We ran PBEsol on a single Ru adatom at an A step (with a square microfacet), with Si in every third site of its edge, of Ru(0001) (remark: the same calculation in r2SCAN+rVV10 missed its lab check on barriers; a lower route may have been missed; functionals disagree on its spin; the added element's arrangement is assumed) and found that its activation energy for adatom hopping on the upper terrace is 0.727 eV.